compound, symmetry, functional, calculated exciton binding energy Eb accounted for in the optical band gap [eV]
RhVO4, I41md, the Wannier-Mott model (on r2SCAN's masses and permittivity), 0.03